[r2SCAN] sphalerite-type Al0.67Sc0.33N with 4.17% Si occupancy of the cation sites and 4.17% C occupancy of the anion sites, stress-free, one quasi-random Al30Sc16Si2C2N46 cell (remark: not checked against measurements): relative energy (wurtzite phase = 0) = 101.2 meV per formula unit
[r2SCAN+rVV10] AlN constrained to the flat-layered hexagonal structure and containing 12.5% Mg on a cation basis plus compensating V_N on 4.17% of the N sublattice, stress-free, one quasi-random Al42Mg6N46 cell (remark: not checked against measurements): relative energy (wurtzite phase = 0) = 130.0 meV per formula unit
[r2SCAN+rVV10] zinc blende ZnO with La on 4.17% of the cation sites and compensating vacancies on 2.08% of the cation sites, stress-free, one quasi-random Zn45La2O48 cell (remark: not checked against measurements): relative energy (wurtzite phase = 0) = 15.1 meV per formula unit
[LDA] zinc blende ZnO doped with 16.7% Ca on the cation sites, stress-free, one quasi-random Zn40Ca8O48 cell (remark: not checked against measurements): relative energy (wurtzite phase = 0) = 28.4 meV per formula unit
[r2SCAN+rVV10] Zn/Sn co-doped rocksalt AlN with 12.5% Zn and 12.5% Sn on the cation sites, stress-free, one quasi-random Al36Zn6Sn6N48 cell (remark: this method missed its lab check): relative energy (wurtzite phase = 0) = 397.6 meV per formula unit
[PBEsol] Mg/Zr co-doped zinc-blende AlN (25% Mg and 25% Zr, as fractions of cation sites), stress-free, one quasi-random Al24Mg12Zr12N48 cell (remark: not checked against measurements): relative energy (wurtzite phase = 0) = -24.4 meV per formula unit
[r2SCAN+rVV10] layered hexagonal (held flat) AlN with Mg on 25% of the cation sites and Hf on 25% of the cation sites, with the dopants confined to every second basal plane, stress-free, Al24Mg12Hf12N48 cell (remark: not checked against measurements): relative energy (wurtzite phase = 0) = 48.4 meV per formula unit
[r2SCAN] Sr/Hf co-doped zinc-blende AlN (4.17% Sr and 4.17% Hf, as fractions of cation sites), stress-free, one quasi-random Al44Sr2Hf2N48 cell (remark: not checked against measurements): relative energy (wurtzite phase = 0) = 74.3 meV per formula unit
[r2SCAN+rVV10] Be/Hf co-doped rocksalt GaN with 16.7% Be and 16.7% Hf on the cation sites, stress-free, one quasi-random Ga32Be8Hf8N48 cell (remark: this method missed its lab check): relative energy (wurtzite phase = 0) = 554.1 meV per formula unit
[PBEsol] zinc blende AlN with Mg on 25% of the cation sites and Ge on 25% of the cation sites, stress-free, one quasi-random Al24Mg12Ge12N48 cell (remark: not checked against measurements): relative energy (wurtzite phase = 0) = 38.5 meV per formula unit
[LDA] Mg/Ta co-doped rocksalt GaN with 16.7% Mg and 8.33% Ta on the cation sites, stress-free, one quasi-random Ga36Mg8Ta4N48 cell (remark: the same calculation in r2SCAN+rVV10 missed its lab check): relative energy (wurtzite phase = 0) = 514.1 meV per formula unit
[HSE06 on r2SCAN+rVV10 geometries] sphalerite-type AlN with 8.33% Ti occupancy of the cation sites and 8.33% C occupancy of the anion sites, stress-free, one quasi-random Al44Ti4C4N44 cell (remark: not checked against measurements): relative energy (wurtzite phase = 0) = 54.0 meV per formula unit